DFT results

When the reaction O-H* + Ru(EtCp)2 → O-Ru(EtCp)* + EtCpH (Ru(EtCp)2 = bis(ethylcyclopentadienyl)ruthenium) at a full inhibitor layer of 1,3-dimethylimidazol-2-ylidene (bound by IMe + H* → C5H9N2*; 0.7 per nm²) on model SiOCH: methylated a-SiO₂, 2.8 Si-CH₃ nm⁻², 1.4 OH nm⁻² (A = 1.45 nm², P = 10 Pa) is calculated with transition-state theory on ωB97M-V//r2SCAN+rVV10 (remark: not checked against measurements; one patch of a glass that a learned potential made; the slab may have a lower form; with estimated vibrations), the Arrhenius activation energy of the reaction from the adsorbed state (250 °C) is 2.49 eV, the log10 of the rate constant of the reaction from the adsorbed state in s⁻¹ (250 °C) is -10.8, the log10 of the reverse rate constant in s⁻¹ (250 °C) is 5.6, the Arrhenius activation energy of desorption of the gaseous product (250 °C) is 1.41 eV, the log10 of the rate constant of desorption of the gaseous product in s⁻¹ (250 °C) is 5.6 and the log10 of the reaction probability per collision (250 °C) is -21.0.
When the reaction [C5H13O2Si]* + Hf(NEtMe)4 → NEtMe* + [C5H13O2Si]Hf(NEtMe)3* (Hf(NEtMe)4 = tetrakis(ethylmethylamido)hafnium) at a full inhibitor layer of trimethoxy(propyl)silane (bound by Si(nPr)(OMe)3 + H* → SiC5H13O2* + CH4O; 2.5 per nm²) on amorphous HfO₂ with 6.7 OH/nm² (A = 1.19 nm², P = 10 Pa) is calculated with transition-state theory on ωB97M-V//r2SCAN+rVV10 (remark: not checked against measurements; from a constrained structure, not a true saddle; one patch of a glass that a learned potential made; with estimated vibrations), the Arrhenius activation energy of the reaction from the adsorbed state (250 °C) is 2.24 eV, the log10 of the rate constant of the reaction from the adsorbed state in s⁻¹ (250 °C) is -12.2 and the log10 of the reaction probability per collision (250 °C) is -25.6.
When the reaction Si-H* + BCl3 → Si-Cl* + BHCl2 on Si(100)-(2×1), with one H on each dimer atom (1.18 nm² cell, gas at 10 Pa) is calculated with transition-state theory on r2SCAN+rVV10 (remark: this method missed its lab check on sticking probabilities), the Arrhenius activation energy of the reaction from the adsorbed state (250 °C) is 0.63 eV, the log10 of the prefactor of the reaction from the adsorbed state in s⁻¹ (250 °C) is 11.6, the log10 of the rate constant of the reaction from the adsorbed state in s⁻¹ (250 °C) is 5.5, the log10 of the reverse rate constant in s⁻¹ (250 °C) is 5.7 and the log10 of the reaction probability per collision (250 °C) is -8.4.
We ran transition-state theory on r2SCAN+rVV10 on the reaction RuCp2 → C10H9Ru* + H* (by C-H scission; RuCp2 = bis(cyclopentadienyl)ruthenium) at a full inhibitor layer of pyridine (bound by pyridine → pyridine*; 2.5 per nm²), less one molecule per cell, on clean Ru(0001) surface (A = 1.57 nm², P = 10 Pa) (remark: not checked against measurements; from a constrained structure, not a true saddle; with estimated vibrations) and found that its Arrhenius activation energy of the reaction from the adsorbed state (250 °C) is 0.14 eV, its log10 of the prefactor of the reaction from the adsorbed state in s⁻¹ (250 °C) is 13.1, its log10 of the rate constant of the reaction from the adsorbed state in s⁻¹ (250 °C) is 11.7, its log10 of the reverse rate constant in s⁻¹ (250 °C) is 7.4 and its log10 of the reaction probability per collision (250 °C) is 0.0.